Computed values

Q: What does r2SCAN give for Pt5Co4Pd in P4/m, tetragonal?
A: The net magnetization is 1.1 Bohr magnetons per atom.

Task: estimate the r2SCAN result for PtMn in P4/mmm (-0.5% biaxial strain in the (110) plane) (remark: not the ground state).
Answer: net magnetization 2.2 Bohr magnetons per atom

Task: estimate the PBEsol result for GdCo2Ge2 in I4/mmm, tetragonal (remark: doubtful).
Answer: net magnetization 1.4 Bohr magnetons per atom

Q: What does PBE give for ordered K0.5Rb1.5NiO2 in Amm2, orthorhombic (+1.2% biaxial strain in the (001) plane)?
A: The net magnetization is 0.4 Bohr magnetons per atom.

Q: What does r2SCAN give for Rb2TlVO4 in P21/m, monoclinic?
A: The net magnetization is 0.0 Bohr magnetons per atom.

Task: estimate the LDA result for LaBi2RuO6 in R3.
Answer: net magnetization 0.1 Bohr magnetons per atom

Q: What does LDA give for ordered VNiSn0.25Si0.75 in P-43m, cubic?
A: The net magnetization is 0.3 Bohr magnetons per atom.

Task: estimate the PBE result for iron in I4/mmm, tetragonal (-1% biaxial strain in the (100) plane).
Answer: net magnetization 0.0 Bohr magnetons per atom
When Fe (bct, I4/mmm) is measured, the saturation moment per atom is 2.2 μB (40 K, 0.8 nm film on MgO(001), Au capped, polarised neutron reflection).

Q: What does r2SCAN give for ordered MnGa0.5Al0.5Ge in P4mm, tetragonal?
A: The net magnetization is 0.8 Bohr magnetons per atom.

Q: What does rVV10 give for MoReTe4 in P-6m2, hexagonal (at 1 GPa)?
A: The net magnetization is 0.1 Bohr magnetons per atom.

Task: estimate the LDA (VWN) result for Mn3B in Cmcm, orthorhombic (on the lattice of Re3B).
Answer: net magnetization 1.9 Bohr magnetons per atom

Task: estimate the r2SCAN result for L21 CrCo2Si.
Answer: net magnetization 1.0 Bohr magnetons per atom

Q: What does r2SCAN+rVV10 give for body-centered cubic nickel?
A: The net magnetization is 0.6 Bohr magnetons per atom.
Measurements on Ni (bcc, Im-3m) find a saturation moment per atom of 0.52 μB (film under 3.5 nm thick on GaAs(001)).

Task: estimate the r2SCAN result for LiVF5 in C2/c (spins ferromagnetic).
Answer: net magnetization 0.1 Bohr magnetons per atom

Q: What does PBEsol give for CsTiBr3 in P63/mmc, hexagonal (+2% biaxial strain in the (0001) plane) (remark: doubtful: the k-mesh, or the interpolation on it, may be too coarse)?
A: The net magnetization is 0.3 Bohr magnetons per atom.

Q: What does PBE give for EuNaInHg in P4/nmm, tetragonal?
A: The net magnetization is 1.8 Bohr magnetons per atom.

Task: estimate the r2SCAN result for HgMnSSe in R3m, rhombohedral (on the lattice of CdMnSSe).
Answer: net magnetization 0.0 Bohr magnetons per atom

Q: What does r2SCAN give for Ca3CrNiO6 in C2/c, monoclinic?
A: The net magnetization is 0.4 Bohr magnetons per atom.

Task: estimate the PBE result for Y3Mn4Ga4 in Immm.
Answer: net magnetization 0.0 Bohr magnetons per atom

Task: estimate the PBE result for Mn3GaN in Pm-3m.
Answer: net magnetization 0.6 Bohr magnetons per atom

Q: What does PBE+U give for MnI2O6 in P21?
A: The net magnetization is 0.0 Bohr magnetons per atom.

Q: What does LDA give for RuCo2Cu in Cm (+1.5% biaxial strain in the (100) plane)?
A: The net magnetization is 0.8 Bohr magnetons per atom.

Q: What does PBEsol give for Co2PtNi2 in R3m, rhombohedral (+3.6% biaxial strain in the (11-20) plane)?
A: The net magnetization is 1.0 Bohr magnetons per atom.

Task: estimate the PBEsol result for MnFe3Ni12 in P4/mmm, tetragonal (+1.6% biaxial strain in the (001) plane).
Answer: net magnetization 1.2 Bohr magnetons per atom

Q: What does PBE give for Fe4AuC2P in I4/mcm, tetragonal?
A: The net magnetization is 1.1 Bohr magnetons per atom.

Q: What does PBEsol give for FePtPdNi in Pmmm, orthorhombic (+2% uniaxial strain along [010], other dimensions held)?
A: The net magnetization is 1.2 Bohr magnetons per atom.

Q: What does PW91 give for MnNiCl4 in Cmmm, orthorhombic?
A: The net magnetization is 0.5 Bohr magnetons per atom.

Task: estimate the LDA result for Mo6NiS8 in R-3, rhombohedral (at 4 GPa).
Answer: net magnetization 0.0 Bohr magnetons per atom

Task: estimate the PBEsol result for ZnMn2Se4 in Fd-3m, cubic (-1.5% biaxial strain in the (001) plane).
Answer: net magnetization 1.0 Bohr magnetons per atom

Q: What does r2SCAN give for Pb2FeNbO6 in P4/mmm, tetragonal (on the lattice of Ba2FeNbO6)?
A: The net magnetization is 0.5 Bohr magnetons per atom.

Task: estimate the PBEsol result for Fe2Co2PdNi3 in Pmm2, orthorhombic (+2% biaxial strain in the (001) plane).
Answer: net magnetization 1.4 Bohr magnetons per atom

Q: What does PBE give for CrRe13B6 in P3m1, trigonal?
A: The net magnetization is 0.0 Bohr magnetons per atom.